crystal  space group  case  method  remark  result  measured
Cr3GaN  R-3m, No. 166  substitutional silicon impurity at the gallium site (Si(Ga)), site fraction 1/7  HSE06  -  substitutional energy -0.41 eV  -
Zr2ScPt3Zn3  Amm2, No. 38  -  PET-OMAD-S (machine-learned potential)  -  formation energy from the elements -0.86 eV per atom  -
Zn2Mo3O8  P63mc, No. 186  substitutional lead impurity at the zinc site (Pb(Zn)) (6-fold site), site fraction 1/4  HSE06  doubtful: this method may have relaxed the cell to another structure than the given one  substitutional energy 0.92 eV  -
Zr2NbSi2  P4/mbm, No. 127  -  r2SCAN  -  density of states N(E) averaged over approximately EF ± 0.2 eV 0.398 states/eV per atom  -
Mg2Y3Sc  -  (101) film, about 14 Å thick ({301} on the underlying tetragonal axes), with Li for the outermost Mg  PBEsol  -  average nearest-neighbour interatomic distance 3.230 angstrom; vertical distance between the top and bottom atoms 12.64 angstrom; distance from a substituent to the closest unsubstituted atom of the slab 3.290 angstrom  -
Ba3SnN  Pm-3m  In substituting for Sn, 1 in 8  SevenNet-0 (machine-learned potential)  -  substitutional energy 0.70 eV  -
KLi2AcBi2  P-3m1, No. 164  (11-20) facet, 7.3 Å thick layer  HSEsol  -  IP 3.84 eV  -
Sc3Pd12Sn  P4/mmm  neutral Sc vacancy (site 2 of 2), 32-atom cell  r2SCAN+D3(BJ)-ATM  -  density of states N(E) averaged over approximately EF ± 0.4 eV 0.671 states/eV per atom  -
RuCrP2  Pmc21, No. 26  (010) facet, 12.2 Å thick layer  PBEsol  -  density of states N(E) averaged over approximately EF ± 0.2 eV 0.965 states/eV per atom  -
MgCu3Zn2  -  (10-10)-cut slab, thickness ≈ 11 Å, Ni substituted for the outermost Cu  r2SCAN  -  density of states N(E) averaged over approximately EF ± 0.2 eV 0.388 states/eV per atom  -
CeCoGeH  -  (100)-cut slab, thickness ≈ 10 Å, Y substituted for the outermost Ce  HSE06  -  work function Φ 3.66 eV  -
Y5Ag2In  I4/mcm, No. 140  -  PBEsol  -  density of states N(E) averaged over approximately EF ± 0.4 eV 1.231 states/eV per atom  -
ErRuAuSn  I-4m2, No. 119  -  HSE06  -  mean atomic volume 19.0 A^3/atom  -
HgZn7S4Te4  P3m1, No. 156  substitutional bismuth impurity at the tellurium site (Bi(Te)) (site 4 of 4), site fraction 1/12  LDA  doubtful  total spin magnetic moment of the cell 0.001 μ_B; largest atomic spin magnetic moment 0.000 μ_B  -
IrRh2Ni2Al5  R3m  -  OFR2  doubtful: it includes the strain energy of another functional's geometry  formation energy from the elements -0.87 eV per atom  -
Ta5Rh4Pt  P4/mmm, No. 123  (101) facet, 11.2 Å thick layer  HSE06  -  calculated energy band gap 0.00 eV  -
CoPdAu2In  P3m1, No. 156  neutral indium-site vacancy (V(In)), 30 atoms per supercell  r2SCAN  -  average nearest-neighbor outward relaxation at the defect site -0.045 angstrom; largest atomic shift in the host crystal 0.234 angstrom  -
MgCuP  P4/nmm, No. 129  (001) facet, 6.1 Å thick layer  HSE06  -  electron affinity (EA) 2.56 eV  -
barium chromate(VI) (BaCrO4)  Cmcm, No. 63  (001) facet, 15.9 Å thick layer  PBEsol  -  electron affinity (EA) 4.51 eV  -
LaPd6Cu6  C2/m, No. 12  neutral interstitial nitrogen (N(i)), pure-element reservoirs, 26-atom supercell  PET-MAD-S 1.6 (machine-learned potential)  -  E_f 1.17 eV  -
NaBeP  P-6m2, No. 187  substitutional aluminum impurity at the beryllium site (Al(Be)), site fraction 1/12  TASK  -  calculated widest DOS gap near the Fermi level EF 1.372 eV; calculated energy gap between occupied and unoccupied states 0.000 eV  -
LiLa3Ti4O12  Cm  neutral O vacancy (site 8 of 8), 40-atom cell  HSE06  -  density of states N(E) averaged over approximately EF ± 0.4 eV 0.272 states/eV per atom  -
La3Ir2  R-3, No. 148  substitutional strontium impurity at the lanthanum site (Sr(La)) (10-fold site), doped with 11.1% strontium  MS0  -  density of states N(E) averaged over approximately EF ± 0.4 eV 0.662 states/eV per atom  -
Ba2CaB2S6  C2/m, No. 12  -  GLLB-SC  -  calculated energy band gap 4.18 eV  -
BaCa2ZnSe4  Cmcm, No. 63  substitutional lutetium impurity at the barium site (Lu(Ba)), doped with 25% lutetium  CAM-B3LYP  doubtful  total spin magnetic moment of the cell 0.000 μ_B; largest atomic spin magnetic moment 0.000 μ_B  -
Hf6MnZn5  Immm, No. 71  -  PBEsol  without LO-TO splitting  highest phonon wavenumber at q = 0 (without LO–TO splitting) 213 cm⁻¹  -
TaIrAl  P-62m, No. 189  neutral aluminum-on-tantalum antisite defect (Al(Ta)), 27 atoms per supercell  rMGGAC  -  density of states N(E) averaged over approximately EF ± 0.4 eV 0.387 states/eV per atom  -
Cu2MnGeSe4  I-42m, No. 121  substitutional cobalt impurity at the copper site (Co(Cu)), site fraction 1/8  PBEsol  -  unit-cell edge length a 5.601 angstrom; lattice parameter c 11.00 angstrom; mean dopant–neighbour distance over the 4 closest atoms 2.317 angstrom; lattice volume change on a per-atom basis -0.092 %  -
rock salt magnesium selenide  -  substitutional iridium impurity at the magnesium site (Ir(Mg)), site fraction 1/16  RS-DDH  -  calculated widest DOS gap near the Fermi level EF 1.616 eV; calculated energy gap between occupied and unoccupied states 0.000 eV; total spin magnetic moment of the cell 1 μ_B; largest atomic spin magnetic moment 0.604 μ_B  undoped MgSe (zinc blende, F-43m): band gap = 4.05 eV (300 K)
Fe11Si5  Pm-3m, No. 221  substitutional copper impurity at the iron site (Cu(Fe)) (next to 3 Fe and 5 Si), site fraction 1/22  r2SCAN  -  substitutional energy 0.41 eV  -
BaOsBiO6  P312, No. 149  -  r2SCAN  -  density of states N(E) averaged over approximately EF ± 0.4 eV 0.295 states/eV per atom; spin polarisation near the Fermi level 87.62 %; largest atomic spin magnetic moment 0.620 μ_B  -
Ag2In2GeO6  C2/m, No. 12  -  mBEEF  -  electron effective mass 0.38 m_e  -